Computed values

We ran DD-r2SCANH on Be3PbS4 (P-43m) and found that its calculated smallest direct gap is 2.425 eV.